At the DFT-r2SCAN level, tetragonal CaMgP (I4/mmm) shows a N(E_F) of 0.089 per eV per atom.
According to DFT-r2SCAN, orthorhombic Sr3CrN4 (Pnma) has a conduction-band effective mass along a of 1.3 m_e, an effective electron mass in the b direction of 1.9 m_e and a conduction-band effective mass along c of 2.0 m_e.
According to DFT-r2SCAN, tetragonal Ca4Mg3Ga (P4/mmm) has an interband contribution to ε_2 at 3 eV of 6.0 and an interband contribution to ε_2 at 5 eV of 2.2.
According to DFT-r2SCAN, NiRhGe2 (Pmc21) has a V/N of 14 A^3/atom.
At the DFT-r2SCAN level, tetragonal La5AuGa2 (I4/mcm) shows a total spin magnetic moment with spin-orbit coupling of 0.79 μB per formula unit.
According to DFT-r2SCAN, orthorhombic Sc2Co2Sn (Immm) has an interband contribution to ε_2 at 0.5 eV of 45, an interband contribution to ε_2 at 0.75 eV of 38, an interband contribution to ε_2 at 1 eV of 29, an interband contribution to ε_2 at 1.25 eV of 27, an interband contribution to ε_2 at 1.5 eV of 27 and an interband contribution to ε_2 at 2 eV of 19.
According to DFT-r2SCAN, monoclinic YPd8Ag2 (C2/m) has an energy width ΔE of the hyperbolic window of 0.00 eV and an average interband contribution to Im(ε) in the 800–2500 nm range of 39.
At the DFT-r2SCAN level, tetragonal Ta4Nb5V (P4/mmm) shows a mean Bader atomic volume of tantalum of 18.8 Å³, a mean Bader atomic volume of niobium of 17.6 Å³ and a mean Bader atomic volume of vanadium of 14.1 Å³.